DFT results

According to r²SCAN, Ba2FeTaO6 (space group P4/mmm, No. 123) (remark: not the ground state) has a net spin moment of 0.47 Bohr magnetons per atom.

At the PBEsol level, a (11-20)-oriented ordered LiTa0.5Nb0.5O3 surface (space group R-3, No. 148) (10.3 Å slab) shows a CBM depth below vacuum of 3.93 eV.

According to PBE, MgInAl10 (space group C2/m, No. 12) has a mean bond length at the In site for 12-fold coordination of 2.970 angstrom and a mean bond length at the Mg site for 12-fold coordination of 2.915 angstrom.

According to r²SCAN, the (100) surface of TaWGe2Si2 (space group C2/m) (16.4 Å film) (remark: doubtful: it includes the strain energy of another functional's geometry) has a specific surface energy of 1.82 J m-2.

According to PBE, a (010)-oriented TaNbWC3 surface (space group Imm2, No. 44) (6.7 Å slab) has a specific surface energy of 1.42 J m-2.

At the PBE level, a (111)-oriented L12 TiCo3 surface (space group Pm-3m, No. 221) (4.1 Å slab) (remark: doubtful: it includes the strain energy of another functional's geometry) shows a specific surface energy of 2.70 J m-2.

According to PBE, a (100) slab of ordered Zr0.5Ti0.5Si (thickness t ≈ 8 Å (ordered-cell indices), Nb substitution at the outermost Ti sites) has a work function φ of 3.87 eV.

At the PBEsol level, a neutral vacant Se site (site 1 of 3) in gamma-In2Se3 (space group P6_1, No. 169) (supercell size: 30 atoms) shows a calculated largest E_g near the Fermi energy of 1.032 eV and a calculated occupied-unoccupied gap of 1.032 eV. Experimentally, undoped In2Se3 (γ, P61) has a band gap of 1.81 eV.

At the PBEsol level, a (11-20)-oriented PbSnSb2 surface (space group R3m, No. 160) (8.3 Å slab) shows a work function φ of 3.91 eV.

At the r²SCAN level, Fe3Ge (space group Pm-3m, No. 221) shows a net spin moment of 1.94 Bohr magnetons per atom. In the lab, Fe3Ge (Pm-3m) shows a saturation moment per atom of 1.65 μB (cubic).

At the PBEsol level, a neutral vacant O site (next to 1 Ge and 2 Si) in ordered Ge0.5Si0.5O2 (space group Cmmm, No. 65) (in-plane biaxial strain of +1.6%, (001)-oriented ({001} in the tetragonal setting), supercell size 24 atoms, elemental reference states) (remark: doubtful: it includes the strain energy of another functional's geometry) shows a defect formation energy of 4.76 eV.

According to MACE-MPA-0 (machine-learned potential), RhCo2Ni2 (space group Immm, No. 71) has a modulus of rigidity (Hill average) of 102.6 GPa, a Young's modulus (Voigt–Reuss–Hill average) of 264.4 GPa, a maximum zone-centre phonon frequency ω_max of the modelled cell of 224.1 cm^-1, an excess enthalpy over a mechanical mixture of Immm RhCo4 and Immm RhNi4 of 3.274 meV/atom, a Poisson's ratio (Voigt–Reuss–Hill average) of 0.288 and a polycrystalline longitudinal sound velocity of 6.018 km s⁻¹.

At the PBEsol level, Mg3ZnHg2O6 (space group C2) shows an E_form of -1.63 eV per atom.

According to PW91, NbSnS2Se2 (space group Cm) (remark: doubtful: it includes the strain energy of another functional's geometry) has an E_form of -0.59 eV per atom.

At the PBE level, a neutral vacant N site (site 2 of 2) in Ti2NbN3 (space group Immm, No. 71) (supercell size: 30 atoms) shows a mean radial shift ⟨Δr⟩ of the defect's first neighbours (negative if inward) of 0.066 angstrom and a largest displacement magnitude among host-lattice atoms of 0.085 angstrom.

At the PET-OMat-S (machine-learned potential) level, ordered In0.5Ga0.25Al0.25Sb0.75As0.25 (space group Pmm2, No. 25) shows an E_form of -0.14 eV per atom.